Computed values

- LiNbO3-type lithium tantalate, P_O defect, Δμi = 0 for all elements, relative to the elemental phases: hybrid DFT (HSE06) (remark: not checked against measurements) formation energy (charge +5, Fermi level at VBM) -10.79 eV, formation energy (charge +3, Fermi level at VBM) -4.50 eV, formation energy (charge -1, Fermi level at VBM) 11.66 eV
- cristobalite-like germanium diselenide (I-42d), F_Se defect, under the most favourable growth conditions for the dopant, Δμ_F = -3.32 eV and Δμ_Se = -0.42 eV relative to the elemental phases: r²SCAN+rVV10 with HSE06 band edges + a polaron self-interaction correction (remark: not checked against measurements) formation energy (charge 0, Fermi level at VBM) 1.15 eV, defect formation energy at mid-gap 1.15 eV
- HZO (P-1), Na_i defect, chemically ordered alloy, growth conditions giving the lowest formation energy, Δμ(Na) = -0.13 eV with respect to elemental Na: r²SCAN with HSE06 band edges (remark: a lower state may be missing; not checked against measurements) formation energy (charge +1, Fermi level at VBM) -1.70 eV, defect formation energy at mid-gap 0.99 eV
- tellurium-I, Na_i defect, dopant-favourable growth limit, μ_Na − μ_Na(elemental) = -1.86 eV: r²SCAN+rVV10 with HSE06 band edges + a hydrogenic model with r²SCAN's band mass (remark: an unsure finite-size correction; a lower state may be missing; not checked against measurements) formation energy (charge 0, Fermi level at VBM) 1.44 eV
- gallium antimonide, Cl_i defect, dopant-favourable growth limit, μ_Cl − μ_Cl(elemental) = -1.68 eV: r²SCAN+rVV10 with HSE06 band edges (remark: an unsure finite-size correction; a lower state may be missing; not converged with the cell's size; not checked against measurements) formation energy (charge +1, Fermi level at VBM) 2.03 eV, defect formation energy at mid-gap 2.47 eV
- alpha-tin monoxide, B_Sn defect, under the most favourable growth conditions for the dopant, Δμ_B = -2.13 eV and Δμ_Sn = 0 eV relative to the elemental phases: r²SCAN+rVV10 with HSE06 band edges + a hydrogenic model with r²SCAN's band mass (remark: an unsure finite-size correction; not checked against measurements) formation energy (charge 0, Fermi level at VBM) 1.95 eV
- aluminum arsenide, H_As defect, under the most favourable growth conditions for the dopant, Δμ_H = -0.71 eV and Δμ_As = -1.25 eV relative to the elemental phases: r²SCAN with HSE06 band edges (remark: not checked against measurements) formation energy (charge +2, Fermi level at VBM) 1.53 eV, formation energy (charge +1, Fermi level at VBM) 2.52 eV, formation energy (charge 0, Fermi level at VBM) 3.35 eV, formation energy (charge -1, Fermi level at VBM) 5.07 eV, formation energy (charge -2, Fermi level at VBM) 7.02 eV, defect formation energy at mid-gap 3.35 eV
- GeSi3 (P-4m2), Sn on Ge's site, an ordered alloy, in the growth that favours it most, with chemical potentials relative to the elements of 0 eV for Sn and 0 eV for Ge: r²SCAN with HSE06 band edges (remark: not checked against measurements) formation energy (charge 0, Fermi level at VBM) 0.58 eV, defect formation energy at mid-gap 0.58 eV
- gallium nitride, Ge_Ga defect, under the most favourable growth conditions for the dopant, Δμ_Ge = 0 eV and Δμ_Ga = -0.27 eV relative to the elemental phases: r²SCAN with HSE06 band edges (remark: not checked against measurements) formation energy (charge +1, Fermi level at VBM) -1.42 eV, defect formation energy at mid-gap 0.19 eV
- CuAu-ordered GaAlAs2, Ru_Ga defect, ordered alloy, under the most favorable growth conditions for the defect, Δμ_Ru = -0.6 eV and Δμ_Ga = -0.53 eV relative to the elemental phases: r²SCAN with HSE06 band edges (remark: the defect may not keep this charge in a larger cell; not checked against measurements) formation energy (charge -3, Fermi level at VBM) 8.30 eV
- wurtzite ZnO (P63mc), Er on Zn's site, with chemical potentials relative to the elements of 0 eV for Er and 0 eV for Zn: r²SCAN with HSE06 band edges (remark: the guest's 4f shell is frozen; not checked against measurements) formation energy (charge +1, Fermi level at VBM) -6.18 eV, defect formation energy at mid-gap -4.91 eV
- h-BN (P63/mmc), Ge on B's site, in the growth that favours it most, with chemical potentials relative to the elements of 0 eV for Ge and -1.77 eV for B: r²SCAN+rVV10 with HSE06 band edges (remark: not converged with the cell's size; not checked against measurements) formation energy (charge +1, Fermi level at VBM) 1.17 eV, formation energy (charge 0, Fermi level at VBM) 3.92 eV, formation energy (charge -1, Fermi level at VBM) 7.10 eV, defect formation energy at mid-gap 3.92 eV
- Si2ON2 (Cmc21), S on O's site, in the growth that favours it most, with chemical potentials relative to the elements of -1.14 eV for S and -4.66 eV for O: r²SCAN with HSE06 band edges (remark: not converged with the cell's size; not checked against measurements) formation energy (charge 0, Fermi level at VBM) 0.62 eV, formation energy (charge -1, Fermi level at VBM) 7.08 eV, formation energy (charge -2, Fermi level at VBM) 12.57 eV, defect formation energy at mid-gap 0.62 eV
- PZT 50/50 (R3m), Ta_Ti defect, under the most favourable growth conditions for the dopant, Δμ_Ta = -5.25 eV and Δμ_Ti = -5.26 eV relative to the elemental phases: r²SCAN with HSE06 band edges (remark: not checked against measurements) formation energy (charge +1, Fermi level at VBM) -2.31 eV, defect formation energy at mid-gap -0.37 eV
- indium phosphide, Cu_i defect, dopant-favourable growth limit, μ_Cu − μ_Cu(elemental) = 0 eV: r²SCAN+rVV10 with HSE06 band edges (remark: a lower state may be missing; not checked against measurements) formation energy (charge +1, Fermi level at VBM) 0.32 eV, defect formation energy at mid-gap 1.03 eV
- zinc-blende GeSi, Ag_Ge defect, under the most favourable growth conditions for the dopant, Δμ_Ag = 0 eV and Δμ_Ge = 0 eV relative to the elemental phases: r²SCAN with HSE06 band edges (remark: not checked against measurements) formation energy (charge 0, Fermi level at VBM) 2.57 eV, formation energy (charge -1, Fermi level at VBM) 3.16 eV, formation energy (charge -2, Fermi level at VBM) 4.13 eV, formation energy (charge -3, Fermi level at VBM) 5.72 eV, defect formation energy at mid-gap 2.57 eV